{"formula": "amorphous In-Ga-Zn oxide (In:Ga:Zn = 1:3:6)", "case": "Ga atom (bonded to 4 O at 1.82 to 1.90 Å), defect-free, quenched sample 8", "xc": "r²SCAN with semicore states", "remark": "such values missed their lab check; a learned potential made the glass", "quadrupole coupling C_Q of ⁷¹Ga [MHz]": 11.9}